Q: What does r²SCAN+rVV10 give for one Cs atom on free-standing monolayer 1T-HfSe2 with one Se vacancy in the upper face (where it lands from below) (remark: this method missed its lab check)?
A: The height above the sheet's mid-plane is -4.21 Å.

Q: What does rev-vdW-DF2 give for inward diffusion of B at the Si/Ti-terminated Ti5Si3(0001) surface (2.1 B atoms/nm², from its most stable site up to 2.15 Å deep to that 2.15 to 4.3 Å deep) (remark: not checked against measurements)?
A: The overall barrier (without zero-point energy) is 3.42 eV, the zero-point correction to the barrier is -0.04 eV and the rate prefactor (300 °C) is 9.2e+12 s⁻¹.